First-principles data

| Compound | Symmetry | Case | Theory | Remark | Result | experiment |
|---|---|---|---|---|---|---|
| LuNbO₃ | Ima2, orthorhombic | gap: HSE06, wavelength: 589, thickness: 500 | HSE06 (with r²SCAN's spin-orbit coupling added) | - | theoretical band gap with spin-orbit coupling 2.20 eV; theoretical excess of the least direct gap over the band gap with spin-orbit coupling 0.03 eV | - |
| Hf₅Te₄ | I4/m, tetragonal | - | Meep, on r²SCAN | - | wire-grid extinction ratio at 365 nm 22.2 dB; wire-grid transmittance at 365 nm 67 % | - |
| TaBO4 | I41/amd | - | HSE06 | - | theoretical least direct gap 5.30 eV; theoretical band gap with spin-orbit coupling 5.26 eV; density 8.04 g/cm³; energy above competing phases -56 meV/atom | density 7.86 g/cm³ (behierite) |
| YGeSbTe4 | Pnma | temperature: 300 | r²SCAN+rVV10 | - | lattice thermal conductivity in its best direction at 300 K by the Boltzmann equation in r2SCAN 1.46 W/(m K); mean lattice thermal conductivity with one isotope of each element at 300 K by the Boltzmann equation in r2SCAN 0.96 W/(m K); share of the heat-carrying phonons' scattering that is by four-phonon collisions at 300 K by the Boltzmann equation in r2SCAN 11.0 %; free path beyond which half of the heat is carried at 300 K by the Boltzmann equation in r2SCAN 13.7 nm; lattice thermal conductivity along a at 300 K by the Boltzmann equation in r2SCAN 0.65 W/(m K); lattice thermal conductivity along b at 300 K by the Boltzmann equation in r2SCAN 1.46 W/(m K) | - |
| MnRhSn(112̄0) | P6₃/mmc, hexagonal | - | r2SCAN | - | surface energy 1.28 J/m² | - |
| half-Heusler FeZrTe | - | - | HSEsol | - | theoretical band gap 1.84 eV | - |
| CdBe₅Se₆ | R3, rhombohedral | - | HSE06 | - | volume 18.8 Å³ per atom | - |
| Cs2Ag2Cu2TaVTe8 | P21 | temperature: 300 | r²SCAN+rVV10 | - | lattice thermal conductivity in its best direction at 300 K by the Boltzmann equation in r2SCAN 0.45 W/(m K); mean lattice thermal conductivity with one isotope of each element at 300 K by the Boltzmann equation in r2SCAN 0.37 W/(m K); share of the heat-carrying phonons' scattering that is by four-phonon collisions at 300 K by the Boltzmann equation in r2SCAN 15.7 %; free path beyond which half of the heat is carried at 300 K by the Boltzmann equation in r2SCAN 13.8 nm; lattice thermal conductivity along a at 300 K by the Boltzmann equation in r2SCAN 0.23 W/(m K); lattice thermal conductivity along b at 300 K by the Boltzmann equation in r2SCAN 0.45 W/(m K) | - |
| ZrBeB | P6₃/mmc, hexagonal | - | phonons alone in r²SCAN, at 300 K | - | mean free path of electrons at 300 K in r2SCAN 7.5 nm | - |
| Hf₂OsRh | Fm3̄m, cubic | - | r2SCAN | - | net moment 0.00 μB per atom | - |
| B3 AlSb | - | carriers: electrons | PBEsol, with HSE06's band energies | - | electron mobility from full matrix elements, along the best axis 350 cm²/(V s); weighted electron mobility, the mobility times the density-of-states mass to the power 3/2 540 cm²/(V s); momentum relaxation time of electrons 70 fs; size of the Seebeck coefficient with 10¹⁸ electrons per cm³, by that model 460 μV/K; acoustic phonons' share of the electrons' resistance, to the nearest 5% 35 %; electrons' density-of-states mass on HSE06's bands 1.33 mₑ | - |
| NaAlSn₅ | P1, triclinic | - | r²SCAN+rVV10 | - | bulk modulus 43 GPa | - |
| Y₃PN₄ | R3m, rhombohedral | - | r2SCAN | - | theoretical band gap 0.85 eV | - |
| Fe₃Ge₂O₈ | C2/m, monoclinic | temperature: 300 | Boltzmann equation in r²SCAN+U | without scattering by spins | mean lattice thermal conductivity at 300 K by the Boltzmann equation in r2SCAN+U 8.25 W/(m K); lattice thermal conductivity in r2SCAN+U at 300 K in the worst direction 3.95 W/(m K); ratio of the lattice thermal conductivity in r2SCAN+U at 300 K in the best direction to that in the worst 4 | - |
| YAlSe2S | Pnma | - | r²SCAN+rVV10 | - | volume 21.0 Å³ per atom | - |
| CaHg₃Ti₄O₁₂ | Im3̄, cubic | - | HSE06 | - | theoretical least direct gap 3.08 eV | - |